HfZrV₂S₈, free-standing 2D crystal | PET-OMat-S (machine-learned potential) | energy of mixing from HfVS4 and ZrVS4 as such sheets 0.340 meV/atom